Within ωB97M-V//r2SCAN+rVV10, the reaction O-H* + Hf(NEtMe)4 → O-Hf(NEtMe)3* + HNEtMe (first ligand exchange) on hydroxylated m-HfO<sub>2</sub>(001) with 7.6 bridging OH groups per nm² (1.06 nm² slab cell) (remark: r2SCAN+rVV10 missed its lab check on barriers; no saddle was found; the barrier from the intact adsorbed state is unknown) is found to have an overall activation energy, largest rise from any state to a later one, with desorption included of 0.87 eV.
Within r2SCAN+rVV10, the reaction O-H* + HfCl4 → O-HfCl3* + HCl on amorphous InGaZnO<sub>4</sub> with 6.9 OH/nm² (lateral cell area: 1.16 nm²) (remark: this method missed its lab check on barriers; includes a rearrangement of the surface; one patch of a glass that a learned potential made; the adsorbed molecule has a nearly broken bond; the slab has a lower form) is found to have an activation barrier relative to the adsorbed state of 1.51 eV.
the gas-phase silylation reaction WBr5 + SiH4 → W(SiH3)Br4 + HBr was studied in ωB97M-V//ωB97X-D3(BJ) (remark: a structure keeps a stray imaginary mode), where its transmission coefficient κ (Eckart tunneling, highest TS, 100 °C) equals 1.1, its transmission coefficient κ (Eckart tunneling, highest TS, 200 °C) equals 1.1, its transmission coefficient κ (Eckart tunneling, highest TS, 300 °C) equals 1 and its transmission coefficient κ (Eckart tunneling, highest TS, 400 °C) equals 1.
Within r2SCAN on HSE06 geometries, a vacancy complexed with substitutional B in Si-I (charge 0, spin 1/2, about Cs symmetry, nucleus: Si with 4 Si at 2.36 Å, 5.9 Å from the atom with the most spin, mean of 2 alike) (remark: the isotropic part lacks core polarization) is found to have a Fermi-contact hyperfine coupling a for silicon-29 of -13.5 MHz and a ²⁹Si dipolar hyperfine coupling T (A∥ = a<sub>iso</sub> + 2T) of -2.09 MHz.
Within DD-PBE0 on HSE06 geometries, interstitial H in α-quartz SiO2 (space group P3221) (charge 0, spin 1/2, about C2 symmetry, nucleus: Si with 4 O at 1.61 Å, 3.62 Å from the atom with the most spin, mean of 2 alike) (remark: this charge is never the stable one; the isotropic part lacks core polarization) is found to have a Fermi-contact hyperfine coupling a for silicon-29 of -2.39 MHz and a ²⁹Si dipolar hyperfine coupling T (A∥ = a<sub>iso</sub> + 2T) of -0.42 MHz.
Within DFT (PBEsol), polar orthorhombic (Pca21) HfO2 with Er on 18.8% of the cation sites and compensating vacancies on 4.69% of the O sites (stress-free, one quasi-random Hf26Er6O61 cell, single domain, axis 1 the long one and 3 along the polarization as counted from fluorite) (remark: not checked against measurements; the polar phase is strongly distorted) is found to have a piezoelectric tensor component d<sub>31</sub> of 6.0 pm/V, a piezoelectric tensor component d<sub>32</sub> of -0.1 pm/V, a piezoelectric tensor component d<sub>15</sub> of 7.8 pm/V and a piezoelectric tensor component d<sub>24</sub> of 11.3 pm/V.
Within ωB97M-V//ωB97X-D3(BJ), the loss of Cl⁻ from BCl<sub>2</sub>(OSiH<sub>3</sub>) on gas-phase electron attachment to leave neutral BCl(OSiH<sub>3</sub>) (remark: not checked against measurements) is found to have a minimum energy thermochemically required for the reaction at 0 K of 1.63 eV.
A Ti atom occupying a Si lattice site in WSi<sub>2</sub> (space group I4/mmm) was studied in LAK + defect scattering theory (remark: not checked against measurements; only the initial slope, as a whole at.% may add far less), where its Tr(Δρ<sub>0</sub>)/(3c) (c → 0) equals 11.1 μΩ cm per at.%.
A surface Mo atom (bonded to 10 Mo, and to Zn of the adsorbate; level with the adsorbate-free surface's top heavy atom; one of 4 alike) beside the adsorbed product of the step ZnEt* → Zn* + Et* (earlier: ZnEt2 dissociates at its bond to Et) on bare Mo(110) (coverage 0.89 per nm²) was studied in RPBE ΔSCF on r2SCAN+rVV10 geometries (remark: its lab check passed, but had no case like this; the product may have lower forms), where its Mo 3d5/2 core-level binding energy relative to E<sub>F</sub> (calibrated against one experimental peak) equals 227.58 eV and its binding energy offset of the molybdenum 3d5/2 photoemission peak from the substrate's own peak equals -0.32 eV.
Within PBE0-D3(BJ)/SMD//B3LYP-D4 with no outer waters, the aqueous conversion of [Si(C6H6O7)(OH)2(H2O)] (trigonal bipyramidal, singlet, ligand bound by 1 alcohol O and 1 carboxyl O, protonated at carboxyl O ×2) to [Si(C6H6O7)(OH)2] (tetrahedral, singlet, ligand bound by 1 alcohol O and 1 carboxyl O, protonated at carboxyl O ×2) (balanced by liquid water; ligand, in any protonation state: citrate) (remark: not checked against measurements) is found to have a standard ΔG at 25 °C of -15.9 kJ/mol.
the reaction AlH(CH3)F* → AlHF* + CH3* on Al/Rh-terminated RhAl(110) was studied in optB88-vdW//rev-vdW-DF2 (remark: this method puts whole depositions too far uphill; a bond is so stretched that an adsorbate may be little more than its pieces), where its Δ<sub>r</sub>E for separately adsorbed species equals 0.49 eV.
Antisite disorder in Ru2Al3 (space group I4/mmm) (long-range order parameter 0.50, where 1 is ordered and 0 random, atoms at rest, averaged over directions) was studied in LDA + Kubo-Greenwood on PBEsol geometries (remark: not checked against measurements; run without spin, though such a defect may be magnetic; a cell changed shape, which a film might not allow), where its residual electrical resistivity equals 235 μΩ·cm.